Calculated properties

a-InZnO (In:Zn = 1:5), O atom (neighbours Zn at 1.96 Å (which has 4 O), Zn at 1.97 Å (4 O), Zn at 2.02 Å (5 O), In at 2.14 Å (6 O)), defect-free, quenched sample 5, 1 eV broadening, energy scale calibrated to ZnO's measured peak; r²SCAN with a full core hole (remark: not checked against measurements; a learned potential made the glass); O K-edge absorption cross section at the 1st of 3 peaks 0.96 Mb; σ_peak (O K-edge, 2nd of 3 peaks) 1.03 Mb; O K-edge absorption cross section at the 3rd of 3 peaks 0.43 Mb
O on C's site with added H near the interface of nitrided SiO2 on the polar faces of 4H-SiC, 6.8 Å into the 4H-SiC from interface 1, the Si face, (0001), of 4H-SiC against nitrided SiO2; HISS (remark: one site in one model; one charge is only metastable; the passivant doesn't stay bonded at the defect; the same calculation in HSE06 missed its lab check); defect level (+2/+1) above E_V of 4H-SiC -0.75 eV
AlH3(N(CH3)3)(a) → AlH3(a) + N(CH3)3(a) over Mo (110) at a Br precoverage of 5.3 per nm², 1.12 nm² cell; r²SCAN+rVV10//rev-vdW-DF2 (remark: the same calculation in rev-vdW-DF2 missed its lab check on clean surfaces' barriers; the layer rearranges into a higher form than its reference, and a lower one may exist; only an estimate, as no saddle converged); E_TS − E(gas-phase reactant) -1.30 eV
gaseous La(NH2)3, name: triamidolanthanum; G0W0@ωB97X-D3(BJ)//ωB97X-D3(BJ) (remark: not checked against measurements); E_B of occupied level 1 (numbered from the HOMO, degenerate levels grouped) 8.3 eV; E_B of occupied level 2 (numbered from the HOMO, degenerate levels grouped) 8.8 eV; E_B of occupied level 3 (numbered from the HOMO, degenerate levels grouped) 10.8 eV; E_B of occupied level 4 (numbered from the HOMO, degenerate levels grouped) 11.6 eV; E_B of occupied level 5 (numbered from the HOMO, degenerate levels grouped) 14.9 eV; E_B of occupied level 6 (numbered from the HOMO, degenerate levels grouped) 23.4 eV
C-type Y2O3, silicon-silicon pair (SiY–SiY), charge +1, spin 1/2, on the Y site with 6 O at a mean 2.28 Å and the Y site with 6 O at a mean 2.28 Å, about C1 symmetry, nucleus: O with 4 Y at 2.20 to 2.33 Å, 3.99 Å from the atom with the most spin; PBEsol on HSE06 geometries (remark: this charge is never the stable one); isotropic hyperfine parameter a for ¹⁷O -12.2 MHz; axial component of the ¹⁷O hyperfine tensor, (A∥ − A_iso)/2 -1.95 MHz; quadrupolar coupling constant χ of oxygen-17 -0.67 MHz; net unpaired spin inside the atomic Voronoi polyhedron 0.049 electrons
amorphous-phase Ga2O3, mean spectrum of 64 random O atoms, defect-free, 1 eV broadening, energy scale calibrated to ZnO's measured peak; LAK with a full core hole on r²SCAN geometries (remark: not checked against measurements; a learned potential made the glass); O K-edge XAS cross section at the maximum of the sole peak 1.07 Mb
4H-SiC, fluorine-scandium pair (F_i–Sc_Si), 4H polytype, charge -1, spin 1/2, on the quasi-cubic site of Si, about C1 symmetry, nucleus: C with 4 Si at 1.87 to 1.90 Å, 2.69 Å from the atom with the most spin; HSE06 (remark: this charge is never the stable one); A(¹³C) principal value (smallest in magnitude) 24.0 MHz; ¹³C hyperfine tensor eigenvalue with the second-largest absolute value 24.2 MHz; ¹³C hyperfine principal value A_zz (largest in magnitude) 51.7 MHz; core-polarization correction to the ¹³C Fermi-contact hyperfine coupling -9.64 MHz
Al_Zr at the 180° domain wall on (100) in polar orthorhombic ZrO2 (space group Pca2_1), with the tetragonal pattern kept and the polar layers in register, charge -1, defect at (0, 0, 0) of the non-polar parent's cell, one defect per 51 Å² of wall; LDA on r²SCAN+rVV10 geometries (remark: not checked against measurements; the fixed cell favours places midway through a step; the wall is held partway through a step, so it depends on the defects' spacing; uncorrected for its images' field, which can attract the wall); E_b to the domain wall (positive if attractive) 0.205 eV
GaN, phosphorus-calcium pair (PN–CaGa), in its lowest form at each charge; HSE06 (remark: the pair may not be bound; not checked against measurements); P_min (q = -1, E_F at VBM), lowest principal value of the elastic dipole tensor P_ij (P > 0 for expansion) 24.8 eV; second-largest principal value of the elastic dipole tensor P_ij at q = -1 with the Fermi level at the valence band edge (positive sign for expansion) 33.0 eV; highest elastic dipole principal value for the defect with charge -1, Fermi level at the top of the valence band (expansion positive) 33.0 eV
bare Co(0001), surface Co atom (bonded to 9 Co, and to C and Al of the adsorbate; 0.1 Å above the adsorbate-free surface's top heavy atom) beside intact adsorbed AlEt3, coverage 1.19 per nm²; r²SCAN ΔSCF on r²SCAN+rVV10 geometries (remark: its lab check passed, but had no case like this; partly dissociated, with a bond stretched by over 18%; its calibration, in a metal, may not carry over; at best metastable, as a reacted form is lower; about the mean of a spin-split line); Co 2p3/2 BE (vs. E_F, one-point calibration to experiment) 778.40 eV
gas-phase oxidative addition Ru(PhEt) + HF → RuH(PhEt)F, PhEt: ethylbenzene; ωB97X-V; atomic charge of Ru in the first reactant from Hirshfeld population analysis 0.20 e
In-Ga-Zn oxide (amorphous, 1:1:4 metal atomic ratio), nearest metal to an H on metal at interstitial H (charge -1); r²SCAN ΔSCF (remark: not checked against measurements; a learned potential made the glass; without the cell's charged background, about 0.2 eV higher per unit of positive charge; some sites include a lasting rearrangement of the glass; most sites probably have a lower form); mean Zn 2p binding-energy shift of the 14 sites coordinated by 3 O and 1 H, referenced to the mean for Zn in the defect-free film 0.15 eV; mean Zn 2p binding-energy shift of the 3 sites coordinated by 4 O and 1 H, referenced to the mean for Zn in the defect-free film 0.02 eV
In-Ga-Zn oxide (amorphous, 1:1:2 metal atomic ratio), Zn atom (neighbours O at 1.91, 1.92 and 1.99 Å; nearest metal Zn at 2.74 Å; 2.15 Å from the defect) with the most spin in its sphere at an O vacancy with one H 4.3 Å away (charge 0; as H on metal; the missing O was bonded to 2 In and 2 Zn; the metals nearest to the vacant site are Zn at 1.9 Å, In at 2.1 Å, Zn at 2.2 Å, Zn at 2.6 Å and Zn at 3.2 Å); HSE06 on r²SCAN geometries (remark: not checked against measurements; a learned potential made the glass; it may ionize in a larger cell; the isotropic part lacks core polarization; this form is never the stable one in HSE06); isotropic ⁶⁷Zn hyperfine coupling constant 181 MHz; principal value of A(⁶⁷Zn) with the smallest magnitude 173 MHz; intermediate-magnitude ⁶⁷Zn A-tensor principal component 175 MHz; principal ⁶⁷Zn hyperfine coupling constant of largest magnitude 195 MHz
ZnS in F-43m, Li on Zn's site at the intrinsic stacking fault on (111), charge -1; HSE06 on r²SCAN geometries (remark: not checked against measurements); dopant segregation energy at the site closest to the fault plane, taken from the side of the polar fault with the lower dopant energy, negative values meaning segregation is favored 0.008 eV; minimum segregation energy over sites near the planar fault, for the side of the polar fault on which the defect has the lower energy, negative if bound to the fault -0.004 eV
hydroxylated wurtzite ZnO(0001) (5.6 bridging OH/nm²), surface Zn atom (bonded to 4 O; 1.3 Å below the adsorbate-free surface's top heavy atom; one of 3 alike) beside reacted HCOOH (split into OH (on Zn) and CHO (on O and Zn)), coverage 0.92 per nm²; r²SCAN ΔSCF on r²SCAN+rVV10 geometries (remark: the slab has an unscreened polarization field; the slab's own field lowers the top's lines by roughly 0.2 eV against the substrate's; other products may be lower); Zn 2p3/2 binding energy shift relative to the substrate peak 0.45 eV; Zn 2p3/2 BE shift from the substrate line (initial-state part only) 0.24 eV
c-BN, boron on the nitrogen site (BN), charge +1, spin 1/2, about Cs symmetry, nucleus: N with 4 B at 1.52 to 1.58 Å, 2.64 Å from the atom with the most spin, mean of 2 alike; HSE06 (remark: the ground state is unsure); a_iso(¹⁴N) 3.89 MHz; nitrogen-14 anisotropic hyperfine parameter (A∥ − a)/2 2.57 MHz; net unpaired spin inside the atomic Voronoi polyhedron 0.036 electrons; site-projected net spin of s character (PAW sphere) 0.002 electrons; p-orbital spin population in the atom's PAW sphere 0.026 electrons
an extra Ti atom in hydrogenated amorphous silicon carbonitride (SiCN:H) with 39% H, mean over cells' lowest sites; DD-PBE0 on r²SCAN geometries (remark: not checked against measurements; the glass is a bond-switching model); transition level ε(0/+) measured from the VBM 3.33 eV
Si, tellurium-gold pair (TeSi–AuSi), charge 0, spin 1/2, about Cs symmetry, nucleus: Si with 3 Si at 2.32 Å and 1 Au at 2.35 Å, 2.35 Å from the atom with the most spin; HSE06 (remark: rough, as it's sensitive to the k-mesh; the isotropic part lacks core polarization); smallest-magnitude principal value of the ²⁹Si hyperfine tensor 20.5 MHz; intermediate-magnitude principal value of the ²⁹Si hyperfine tensor 21.4 MHz; silicon-29 hyperfine interaction along the principal axis of strongest coupling 23.0 MHz
amorphous GeO2, one N2 molecule, at one cell's bottleneck, in a ring of 8 Ge and 8 O atoms, centred 2.1 Å from the nearest atom of the undisturbed glass, closest contact N to O 2.56 Å, at the transition state; r²SCAN+rVV10 (remark: a learned potential made the glass; the top is approximate, as no saddle converged); Bader charge q_mol of the molecule -0.01 e; molecular bond length d 1.111 angstrom; largest single-atom displacement of the glass network 0.54 angstrom; deformation energy of the glass 0.37 eV
Rh in Fm-3m, cleavage through a sheet of V on Rh sites in the (111) plane, 4.0 V per nm² or 1 per 4 primitive cells of the plane, neutral cell, cut between atomic planes 2.19 Å apart; r2SCAN (remark: r2SCAN probably overstates the clean faces' magnetism); tensile stress across the cleavage plane when rigidly opened by 0.25 Å 30.5 GPa; tensile stress across the cleavage plane when rigidly opened by 0.45 Å 35.7 GPa; tensile stress across the cleavage plane when rigidly opened by 0.65 Å 34.2 GPa; tensile stress across the cleavage plane when rigidly opened by 0.9 Å 28.6 GPa; tensile stress across the cleavage plane when rigidly opened by 1.4 Å 16.5 GPa; tensile stress across the cleavage plane when rigidly opened by 2.2 Å 5.52 GPa
clean Ge(100)-p(2×2) surface with asymmetric dimers, Cl atom (bonded to Ta, and to Ge of the surface) of intact adsorbed TaCl5, coverage 0.78 per nm²; HSE06 ΔSCF on r²SCAN+rVV10 geometries (remark: its lab check passed, but had no case like this); E_B(Cl 2p3/2) (adsorbate-free surface E_vac = 0, calibrated to one experimental line) 203.65 eV
Al(N(CH3)2)Cp adsorbed on Al-terminated D023-ZrAl3(110); rev-vdW-DF2; minimum bond length from adsorbed-species aluminum to surface zirconium 2.74 angstrom; shortest bond from adsorbate Al to surface Al 2.78 angstrom; minimum bond length from adsorbed-species nitrogen to surface aluminum 2.04 angstrom; minimum bond length from adsorbed-species carbon to surface aluminum 2.46 angstrom; r(Al–N) within the adsorbate 1.97 angstrom; r(C–N) within the adsorbate 1.48 angstrom
hydroxylated α-cristobalite SiO2(101) with 4.9 single silanols per nm², reaction O-H* + Ni(iPr-amd)2 → O-Ni(iPr-amd)* + HiPr-amd (first ligand exchange; iPr-amd = N,N'-diisopropylacetamidinato), 1.63 nm² cell; r²SCAN+rVV10 (remark: not checked against measurements); E_ads before reaction (negative = bound) -1.48 eV; energy of the separated products relative to the separated reactants -0.42 eV; energy change from the separated reactants to the separated products, at the energetically preferred site found -0.64 eV
the aqueous cleavage of the Ga-Sb bond of GaCl2(H2O)-SbH2 (a cluster model of GaSb) by HBr, 3 further explicit waters, etchant at 1 mol/L, its parts already together, a path on which the metal first binds the new group; LC-ωPBE-D3(BJ)/SMD//B3LYP-D4 (remark: this method missed its lab check; in ωB97M-V/SMD it lies below a neighboring minimum, so is no barrier from that side; the vibrations don't confirm a saddle; includes the metal's uptake of water; the metal may hold too few waters); free energy of the third transition state (Ga-Sb bond breaking) with respect to the isolated reactants at 25 °C 34.5 kJ/mol
gaseous SeBr, name: selenium monobromide; binary-encounter-Bethe (BEB) theory on G0W0 levels//ωB97X-D3(BJ) (remark: not checked against measurements); 70 eV total electron ionisation (EI) cross-section 8.69 Å²; 100 eV total electron ionisation (EI) cross-section 8.00 Å²; 200 eV total electron ionisation (EI) cross-section 5.85 Å²; 500 eV total electron ionisation (EI) cross-section 3.22 Å²; 1000 eV total electron ionisation (EI) cross-section 1.90 Å²
NbAs in I41md, free-standing (100) slab, 0.69 nm thick,, 4 atomic layers, with 2.4 F atoms/nm² adsorbed in an ordered layer on the top face, 300 K, current along [010]; PBEsol on rescaled r²SCAN geometries (remark: not checked against measurements; a slightly lower magnetic state may exist); ballistic Landauer conductance per unit width at μ − E_F = -0.2 eV 3.86 G₀/nm; ballistic Landauer conductance per unit width at μ − E_F = -0.1 eV 2.97 G₀/nm; ballistic Landauer conductance per unit width at μ − E_F = +0.1 eV 3.43 G₀/nm; ballistic Landauer conductance per unit width at μ − E_F = +0.2 eV 3.00 G₀/nm
hydroxylated hexagonal La2O3(0001) surface with 10.0 OH/nm², band of the bend of OH bonded to two La (mixed with the bend of OH bonded to three La; one mode per cell) at the reacting site after the step O-H* + MoO2Cl2 → O-MoO2Cl* + HCl, 1.2 nm² cell; r²SCAN+rVV10 (remark: not checked against measurements; one of several forms of this termination; the product may have lower forms; less sure, as it couples to atoms that were held); IR band intensity per simulation cell (electric field along the surface normal) 0.8 km/mol
regular Al–O bond, near-interface, Al2O3 on GaAs(001) with As termination, 2.7 Å into the amorphous Al2O3 from interface 1, the upper As-terminated (001) face of GaAs against Al2O3, total charge 0, reaction: Al-O + H2 → Al-H + H-O; r²SCAN + harmonic transition-state theory (remark: one path at one site in one model; the bonds that change differ from those named; only H's modes are counted; no tunnelling; not checked against measurements); hydrogen/deuterium rate ratio of the forward reaction at 125 °C 2.0; hydrogen/deuterium rate ratio of the forward reaction at 400 °C 2.0; reverse-rate isotope ratio, H over D, at T = 125 °C 3.8; reverse-rate isotope ratio, H over D, at T = 400 °C 2.4
aqueous reaction of water with the SiO2 model cluster Si(OSiH3)F2-OSiH3 that breaks the Si–O bond, no further explicit waters, etchant at 1 mol/L, direct path with no adduct; PBE0-D3(BJ)/SMD//B3LYP-D4 (remark: this method missed its lab check); Gibbs energy of activation at 25 °C taken as the largest increase from the reactants or any preceding minimum 123.1 kJ/mol; log10 of the pseudo-first-order Eyring rate constant per bond in s⁻¹ at 25 °C in pure water -8.8
2H-MoSe2 in P63/mmc, Be on Mo's site; HSE06; transition level ε(−/0) measured from the VBM 0.24 eV; transition level ε(−/0) measured down from the CBM 1.17 eV; transition level ε(2−/−) measured from the VBM 1.05 eV; transition level ε(2−/−) measured down from the CBM 0.37 eV
In-Ga-Zn oxide (amorphous, 2:1:2 metal atomic ratio), In atom (bonded to 7 O; 3.26 Å from the defect) at interstitial H (charge -1; as a hydroxyl; nearest metals Zn at 2.4 Å, Zn at 2.5 Å, In at 2.7 Å, In at 2.9 Å and In at 3.0 Å); r2SCAN (remark: such values missed their lab check, which had only other elements; a learned potential made the glass; it may ionize in a larger cell; metals trap two of the electrons, and in HSE06 such forms are almost never as stable as charge +1; includes a lasting rearrangement of the glass); ¹¹⁵In NQCC (C_Q) -130 MHz; quadrupole asymmetry parameter η 0.41
Mo/o-HfO2/Mo stack in short circuit ((001)-oriented Pca2_1 film, (110)-oriented metal), 10 cation planes thick, bcc Mo strained to fit the film, abrupt single-domain model, polarization counted from cubic fluorite; PBEsol on r²SCAN+rVV10 geometries (remark: not checked against measurements); out-of-plane electric field E_film (negative if opposed to the polarization P) 1.9 MV/cm